ωB97M-V//ωB97X-D3(BJ) predicts that the gas-phase dissociation MoCl2(NCMe)2⁻ → MoCl(NCMe)2⁻ (rearranged) + Cl (NCMe: acetonitrile) (remark: not checked against measurements; far from the other functionals; a ground state's spin is unsure; spin-contaminated; the ion is at best metastable) has a dissociation energy at 0 K of 2.90 eV.
ωB97M-V//ωB97X-D3(BJ) gives the gas-phase dissociation MoCpH⁺ → MoH⁺ + Cp (remark: not checked against measurements) a dissociation energy at 0 K of 4.28 eV.
ωB97M-V//ωB97X-D3(BJ) predicts that the unimolecular decomposition SiHFI⁻ → F⁻ + SiHI in vacuum (remark: not checked against measurements) has a dissociation energy at 0 K of 4.07 eV.
ωB97M-V//ωB97X-D3(BJ) predicts that the gas-phase dissociation Rh(O)H⁺ → RhO + H⁺ (remark: not checked against measurements) has a dissociation energy at 0 K of 6.79 eV.
ωB97M-V//ωB97X-D3(BJ) gives the unimolecular decomposition NiClBr⁻ → Cl⁻ + NiBr in vacuum (remark: not checked against measurements) a dissociation energy at 0 K of 3.12 eV.
ωB97M-V//ωB97X-D3(BJ) gives the gas-phase dissociation RuBr2(CO)4⁺ → RuBr(CO)4⁺ + Br (remark: not checked against measurements) a dissociation energy at 0 K of 1.54 eV.
ωB97M-V//ωB97X-D3(BJ) predicts that the dissociation of isolated BH⁻ to the B⁻ + H limit (remark: not checked against measurements; more diffuse functions might bind the anion more) has a dissociation energy at 0 K of 3.36 eV.
ωB97M-V//ωB97X-D3(BJ) predicts that the reaction CF3CH2I⁺(g) → CF3CH2(g) + I⁺(g) (parent molecule: 1,1,1-trifluoro-2-iodoethane) (remark: not checked against measurements) has a dissociation energy at 0 K of 2.84 eV.
ωB97M-V//ωB97X-D3(BJ) gives the gas-phase dissociation B(tBu)Cl2⁺ → B(tBu)Cl⁺ + Cl (remark: not checked against measurements) a dissociation energy at 0 K of 1.93 eV.
ωB97M-V//ωB97X-D3(BJ) gives the gas-phase dissociation SnEt3Cl⁻ → SnEt3 + Cl⁻ (remark: not checked against measurements) a dissociation energy at 0 K of 0.91 eV.
ωB97M-V//ωB97X-D3(BJ) gives the dissociation of gas-phase RhF4⁺ into RhF3⁺ and F (remark: not checked against measurements; a ground state's spin is unsure) a dissociation energy at 0 K of 1.82 eV.
ωB97M-V//ωB97X-D3(BJ) gives the gas-phase dissociation Htriaz⁺ (rearranged) → triaz⁺ + H (parent molecule: 1,3-diisopropyltriazene, triaz: the neutral radical of the 1,3-diisopropyltriazenido ligand) (remark: not checked against measurements; the ion is at best metastable) a dissociation energy at 0 K of 3.09 eV.
ωB97M-V//ωB97X-D3(BJ) gives the fragmentation of gas-phase SiH(NH2)3⁺ to NH2⁺ and neutral SiH(NH2)2 (remark: not checked against measurements) a dissociation energy at 0 K of 7.15 eV.
ωB97M-V//ωB97X-D3(BJ) gives the gas-phase dissociation GeMe3Br⁻ (in loosely held pieces) → GeMe2Br + CH3⁻ (remark: not checked against measurements; the ion is at best metastable; a dipole-bound anion wouldn't show in this basis) a dissociation energy at 0 K of 3.17 eV.
ωB97M-V//ωB97X-D3(BJ) gives the gas-phase dissociation hfac⁺ (rearranged) → CF3C(O)CHCO⁺ + CF3 (parent molecule: the neutral radical of the hexafluoroacetylacetonato ligand) (remark: not checked against measurements; the ion is at best metastable) a dissociation energy at 0 K of 1.24 eV.
ωB97M-V//ωB97X-D3(BJ) predicts that the gas-phase dissociation AgF2⁺ → AgF + F⁺ (remark: not checked against measurements; a ground state's spin is unsure) has a dissociation energy at 0 K of 7.11 eV.
ωB97M-V//ωB97X-D3(BJ) predicts that the gas-phase dissociation Ge(OH)2⁻ → Ge(OH) + OH⁻ (remark: not checked against measurements) has a dissociation energy at 0 K of 2.85 eV.
ωB97M-V//ωB97X-D3(BJ) predicts that the gas-phase dissociation LaCl2I⁻ → LaClI⁻ + Cl (remark: not checked against measurements) has a dissociation energy at 0 K of 5.55 eV.
ωB97M-V//ωB97X-D3(BJ) predicts that the gas-phase dissociation ReO(NMe2)⁻ → ReO + NMe2⁻ (remark: not checked against measurements; a ground state's spin is unsure; lacks the spin-orbit correction) has a dissociation energy at 0 K of 4.54 eV.
ωB97M-V//ωB97X-D3(BJ) gives gas-phase CO elimination from FeCl(CO)4⁻ yielding FeCl(CO)3⁻ (remark: not checked against measurements; the double hybrid and the other functionals disagree) a dissociation energy at 0 K of 0.63 eV.
ωB97M-V//ωB97X-D3(BJ) gives the gas-phase dissociation NEt3⁺ → CH3CH2N(CH2)CH2CH3 + CH3⁺ (parent molecule: triethylamine) (remark: not checked against measurements) a dissociation energy at 0 K of 5.75 eV.
ωB97M-V//ωB97X-D3(BJ) gives the gas-phase dissociation BCl(OH)⁻ (in loosely held pieces) → BCl + OH⁻ (remark: not checked against measurements) a dissociation energy at 0 K of 4.90 eV.
ωB97M-V//ωB97X-D3(BJ) predicts that the unimolecular decomposition PH2Cl⁻ → H⁻ + PHCl in vacuum (remark: not checked against measurements) has a dissociation energy at 0 K of 3.13 eV.
ωB97M-V//ωB97X-D3(BJ) predicts that the gas-phase dissociation BH2(NEtMe)⁺ → BH(NEtMe)⁺ + H (remark: not checked against measurements) has a dissociation energy at 0 K of 1.63 eV.